Simulation summary

Within rev-vdW-DF2, an ordered monolayer of the aminosilane C14H16F17NSi (O-H* + R-SiMe2(NMe2) → O-SiMe2R* + HNMe2, R = 1H,1H,2H,2H-perfluorodecyl) on (0001) face of α-quartz (SiO2) carrying 9.7 geminal silanol groups per square nanometre (Γ = 1.95 molecules nm⁻², 2/cell) is found to have a number of tail bonds in the gauche conformation of 0 per cell, a number of adsorbate–surface bonds averaged over the molecules of 1 per molecule and a mean d(Si_mol–O_surf) of 1.70 angstrom.